formula & space group & system & method & remark & electron affinity χ [eV] & experiment \\
\hline
BeMgSe2 & Cm & (0 1 0) facet, 5.8 Å thick film & HISS & - & 3.14 & - \\
SScSe & C2/m & (0 0 1) facet, 5.0 Å thick film & r²SCAN & - & 3.96 & - \\
chalcopyrite BCuSe2 & I-42d & (1 1 0) facet, 5.6 Å thick film & r2SCAN+D3(BJ)-ATM & - & 4.51 & - \\
AsBaO6V & P312 & (11-20) facet, 10.0 Å thick film & SCAN & - & 5.00 & - \\
Cu2HgIn2S5 & Cm & (0 1 0) facet, 7.9 Å thick film & HISS & - & 4.22 & - \\
CdO3Sr2 & Immm & (0 1 0) facet, 10.1 Å thick film & HSE & - & 1.52 & - \\
Ca2SnTe3 & P-3m1 & (11-20) facet, 13.4 Å thick film & GGA-PBEsol & - & 3.18 & - \\
HgMgS2 & Cm & (0 1 0) facet, 9.4 Å thick film & LDA & doubtful: the cell's symmetry or starting geometry may have kept it from a lower structure & 4.60 & - \\
O2Zr & C2/m & (0 0 1) facet, 13.0 Å thick film & GGA-PBEsol & - & 3.99 & O2Zr (phase not stated): electron affinity 2.5 eV \\
Hf2MgO5 & Cmcm & (0 0 1) facet, 15.5 Å thick film & r2SCAN+rVV10 & - & 1.51 & - \\
BeSiTe4Tl2 & - & (100) film, ~8 Å thick, indexed on the ordered crystal's axes, outermost Te replaced by S & BEEF-vdW & - & 5.14 & - \\
Cl2HfS2 & - & sheet & HSE03 & - & 4.07 & - \\
Mo3ReS10Ta & - & sheet & optB88-vdW & - & 4.80 & - \\
AlGaSe4Sr & P4/nbm & (1 0 1) facet, 7.2 Å thick film & GGA-PBEsol & - & 3.73 & - \\
BRbS2 & R-3c & (11-20) facet, 7.9 Å thick film & GGA-PBEsol & - & 1.39 & - \\
NbS2H & R3m & sheet, 4 layers & r2SCAN+D3(BJ) & doubtful & 4.38 & - \\
Ca4O5Sr & C2/m & (0 1 0) facet, 5.1 Å thick film & HSE & - & 1.44 & - \\
low-temperature CrI3 & - & sheet, number of layers: 1 & LDA & - & 4.89 & - \\
Cu2HfS4Tl2 & C2/m & (0 1 0) facet, 3.7 Å thick film & N12 & - & 4.01 & - \\
ClKMoO5P & P4/nmm & (1 0 0) facet, 9.7 Å thick film & GGA-PBEsol & - & 4.63 & - \\
NTa & I41md & (1 1 0) facet, 13.3 Å thick film & GGA-PBEsol & - & 2.81 & - \\
HfSe6Sn2 & P-31m & sheet, number of layers: 1 & rev-vdW-DF2 & - & 5.96 & - \\
Br2Cl4Cs2Te & I4/mmm & (1 0 0) facet, 7.5 Å thick film & GGA-PBEsol & - & 3.83 & - \\
AcGaF6 & R-3m & (11-20) surface, 10.7 Å film & HISS & - & 1.99 & - \\